Calculated properties

formula & symmetry & method & resistivity at 300 K of a square wire 8 nm wide in r2SCAN [μΩ cm] \\
\hline
RbSrAu₂Sb₂ & P-3m1 & r2SCAN meta-GGA & 26.5 \\
Ca₂Pd₂Cu & Immm & r2SCAN meta-GGA & 20.0 \\